Computed values

## SiO2 on Si(001) (model 3), Si dangling bond (backed by three Si, a centre of the Pb family) with added S near the interface, 0.9 Å into the Si from interface 1
HSE06 results
remark: one site in one model; one charge is only metastable; a lower structure may be missing; the passivant also bonds to other atoms; its rebonding leaves an atom further out short of a bond; this method missed its lab check
ε(0/-1) − E_VBM, Si: 1.14 eV